Calculated properties

DFT (PBEsol) gives AlVC2 (P3m1) (-1% uniaxial strain along [0001]) a largest local spin magnetic moment μ_spin of 0.277 μB, an E_strain of 0.845 meV atom⁻¹ and an applied uniaxial stress (σ > 0 for tension) of -2.568 GPa.
PBE+U predicts that ordered Cs0.5Na3.5NiO3 (C2/m) has a largest local spin magnetic moment μ_spin of 1.630 μB.